optB88-vdW run on Ag2BC2 in I4/mmm, No. 139, using the Mg2BC2 cell parameters finished: calculated E_g = 0.0 eV
DFT (r2SCAN) run on ordered Ga2Te1.5Se1.5 in P1, No. 1 finished: calculated E_g = 1.6 eV
hybrid DFT (HSE06) run on BaRuAs in P4/nmm, on the lattice of BaRuP finished: calculated E_g = 0.0 eV
hybrid DFT (HSE06) run on ordered Mg0.75Hg0.25O in C2/m, No. 12 finished: calculated E_g = 2.3 eV